SnMoSe4 (#8) by r²SCAN+rVV10 -> length of lattice vector a 12.32 angstrom, length of lattice vector b 3.511 angstrom, lattice constant c 6.570 angstrom, volumetric mass density 6.291 g/cm3, mean nearest-neighbour distance 2.571 angstrom, conventional unit cell angle β 99.87 °